First-principles data

According to DFT (PBEsol), trigonal Zr2HfC3 (space group P-3m1) has a ρλ along the c-axis of 29.62 10⁻¹⁶ Ω m².
At the DFT (PBEsol) level, tetragonal ZnNaSb (space group P4/nmm) shows a ρλ along the c-axis of 376.1 10⁻¹⁶ Ω m².
According to DFT (PBEsol), cubic ReO3 (space group Pm-3m) (biaxially strained by -2% in the (111) plane) has a ρλ along the c-axis of 12.47 10⁻¹⁶ Ω m², an energy difference ΔE with respect to the unstrained lattice of 10.22 meV per atom and a mean in-plane stress σ∥ (positive = tensile) of -6.295 GPa.
At the DFT (PBEsol) level, tetragonal SnNaSi (space group P4/nmm) (using the NaAlSi cell parameters) shows a ρλ along the c-axis of 21.20 10⁻¹⁶ Ω m².
According to DFT (PBEsol), nickeline (NiAs) (biaxially strained by -1% in the (0001) plane) has a ρλ along the c-axis of 7.780 10⁻¹⁶ Ω m², an energy difference ΔE with respect to the unstrained lattice of 2.055 meV per atom and a mean in-plane stress σ∥ (positive = tensile) of -2.461 GPa.
At the DFT (PBEsol) level, TiSiN (space group I41md) shows a ρλ along the c-axis of 14.18 10⁻¹⁶ Ω m².
At the r2SCAN meta-GGA level, LaRh2Si2 (space group I4/mmm) (on the lattice of LaCu2Si2) shows a ρλ along the c-axis of 11.68 10⁻¹⁶ Ω m².
At the DFT (PBEsol) level, tetragonal RuO2 (space group P42/mnm) ((001) plane strained biaxially by +3%, remaining dimensions unchanged) shows a ρλ along the c-axis of 11.18 10⁻¹⁶ Ω m², an energy difference ΔE with respect to the unstrained lattice of 31.32 meV per atom and a mean in-plane stress σ∥ (positive = tensile) of 15.01 GPa.